DFT results

the gas-phase reaction between MoOCl3 and SiH2 yielding the insertion product MoO(SiH2Cl)Cl2 was studied in PBE0-D3(BJ)//ωB97X-D3(BJ) (remark: the same calculation in ωB97M-V missed its lab check on activation energies), where its transition-state enthalpy at 298 K (relative to the separated reactants, doublet path, step 2 of 2) equals -234.7 kJ/mol. the gas-phase ligand exchange Ni(acac)2 + AlH3 → NiH(acac) + AlH2(acac) (acac: acetylacetonate) was studied in PBE0-D3(BJ)//ωB97X-D3(BJ) (remark: not checked against measurements; a ground state's spin is unsure), where its H(TS) − H(separated reactants) at 298 K for triplet step 2 of 2 equals -149.4 kJ/mol. the gas-phase protolysis IrF6 + HCl → IrClF5 + HF was studied in ωB97M-V//ωB97X-D3(BJ) (remark: this method missed its lab check on activation energies; one step's saddle wasn't found in DFT; strong spin-orbit coupling is left out), where its transition-state enthalpy at 298 K (relative to the separated reactants, quartet path, step 2 of 2) equals 98.0 kJ/mol. Within r2SCAN-D4//ωB97X-D3(BJ), the gas-phase oxidative addition IrCl3 + H2 → IrH2Cl3 (remark: the same calculation in ωB97M-V missed its lab check on activation energies; a lower saddle may exist; strong spin-orbit coupling is left out) is found to have a H(TS) − H(separated reactants) at 298 K for triplet step 2 of 2 of -43.4 kJ/mol.